Simulation summary

formula  space group  theory  heat of formation [eV/atom]
tungsten dioxydiiodide  C2/c  r2SCAN+D4  -1.36
Ba3ZrO5  P63/mmc  r2SCAN  -2.94
Na₂Mn(SeO₄)₂·2H₂O  P2₁/c  r2SCAN+U  -1.36
Na2PtZrO5  Pnma  r2SCAN  -2.00